Calculated properties

compound; theory; length of the Ge-N bond to the dissociating ligand before dissociation [Å]; total Wiberg-Mayer bond index to the leaving ligand; reciprocal of the compliance constant of the bond that breaks [N/m]; total Bader charge of the departing ligand in the reactant complex [e]; vertical electronic dissociation energy (unrelaxed fragments) [kJ mol⁻¹]
gas-phase reaction Ge(NH2)4 → Ge(NH2)3 + NH2; PBE0-D3(BJ); 1.826; 0.86; 328; -0.55; 390
gas-phase reaction GeCl2(NH2)2 → GeCl2(NH2) + NH2; PBE0-D3(BJ); 1.800; 0.92; 358; -0.48; 377
gas-phase reaction GeMe3(NEtMe) → GeMe3 + NEtMe; PBE0-D3(BJ); 1.849; 0.84; 307; -0.56; 321
gas-phase reaction GeH3(NHtBu) → GeH3 + NHtBu; PBE0-D3(BJ); 1.835; 0.91; 321; -0.52; 330
gas-phase reaction Ge(NMe2)3 → Ge(NMe2)2 + NMe2; PBE0-D3(BJ); 1.858; 0.90; 247; -0.49; 158
the gas-phase reaction GeMe3(NEt2) → GeMe3 + NEt2; PBE0-D3(BJ); 1.843; 0.84; 310; -0.57; 324
gas-phase reaction GeCl3(NHtBu) → GeCl3 + NHtBu; PBE0-D3(BJ); 1.790; 0.93; 357; -0.43; 334